Simulation summary

CuZn4Sr (space group Cmmm)
functional: DFT-PBEsol
E_form: -0.19 eV atom⁻¹

LaScTa2O8 (space group I-4)
functional: DFT-PBE
remark: doubtful: it includes the strain energy of another functional's geometry
E_form: -3.09 eV atom⁻¹

GaInSbAs (space group R3m)
functional: PBE+D3(BJ)
remark: doubtful: it includes the strain energy of another functional's geometry
E_form: -0.07 eV atom⁻¹

NiClBr (space group R3m), two-dimensional structure, layer number N = 1
functional: PBE+D3(BJ)
E_form: -0.60 eV atom⁻¹

ordered ZnSe0.5Te0.5 (space group P3m1)
functional: DFT-PBEsol
E_form: -0.49 eV atom⁻¹

ε-tantalum nitride (space group P-62m)
functional: AM05
remark: doubtful: it includes the strain energy of another functional's geometry
E_form: -1.45 eV atom⁻¹
lab value: TaN (hexagonal): formation enthalpy -251 kJ/mol (298 K)

Al2BiLaO6 (space group R3)
functional: DFT-PBEsol
E_form: -2.83 eV atom⁻¹

VLi6Cl8 (space group Fm-3m)
functional: DFT (LDA)
E_form: -1.87 eV atom⁻¹